In5AlP6 (No. 6) was studied in LDA, where its hole mass (harmonic mean over directions) equals 0.141 m_e.

LiICl2 (R-3m) was studied in LDA (remark: doubtful), where its hole mass (harmonic mean over directions) equals 1.179 m_e.

LaScNb2O8 (No. 82) was studied in RPBE (remark: doubtful), where its hole mass (harmonic mean over directions) equals 1.821 m_e.

Within PBE, ordered Ga0.5Al0.5N (No. 156) (-2.4% biaxial strain in the (0001) plane) is found to have a hole mass (harmonic mean over directions) of 0.664 m_e, an energy relative to the unstrained cell of 18.33 meV/atom and a mean in-plane stress, positive in tension of -11.21 GPa.